First-principles data

## InF$_3$(01$\bar{1}$2) surface, reaction In* + 3 F* + 2 SiH4(g) → In vacancy + InH2F(g) + 2 SiH3F(g) at a top In atom (originally bonded to 6 F), 1.17 nm² cell
rev-vdW-DF2//r2SCAN+rVV10 results
remark: r2SCAN+rVV10 missed its lab check on which materials etch
net reaction energy per atom removed: 2.60 eV

## low-density amorphous structure of InGaZnO$_4$ at 5.53 grams per cubic centimetre, O atom (neighbours Zn at 1.95 Å (which has 3 O), Zn at 2.06 Å (4 O), In at 2.14 Å (6 O), In at 2.14 Å (5 O); 2.73 Å from the defect) at an O vacancy (charge +1; the missing O was bonded to 2 In, 1 Ga and 1 Zn; nearest metals Ga at 1.7 Å, Zn at 2.0 Å, In at 2.5 Å, In at 2.9 Å and Ga at 3.2 Å)
HSE06 on r2SCAN geometries results
remark: not checked against measurements; a learned potential made the glass; this form is never the stable one in HSE06
Fermi contact coupling A$_{iso}$ of ¹⁷O: -58.2 MHz
smallest-magnitude principal component of the oxygen-17 hyperfine interaction: -48.9 MHz
intermediate-magnitude principal value of the ¹⁷O hyperfine tensor: -49.4 MHz
principal ¹⁷O HFCC (largest in magnitude): -76.4 MHz